Task: estimate the G0W0 from r2SCAN (with r2SCAN's spin-orbit coupling added) result for kesterite Ag2ZnGeS4 (I-4).
Answer: calculated ΔEg (direct minus fundamental, SOC-corrected G0W0) 0.00 eV

Q: What does G0W0 from r2SCAN give for CaSc2O4 (Pnma)?
A: The calculated ΔEg (direct minus fundamental, SOC-corrected G0W0) is 0.00 eV.

Q: What does G0W0 from r2SCAN (with r2SCAN's spin-orbit coupling added) give for cubic spinel In2ZnO4?
A: The calculated ΔEg (direct minus fundamental, SOC-corrected G0W0) is 0.04 eV.

Task: estimate the G0W0 from r2SCAN (with r2SCAN's spin-orbit coupling added) result for AlAcO3 (Pm-3m).
Answer: calculated ΔEg (direct minus fundamental, SOC-corrected G0W0) 0.00 eV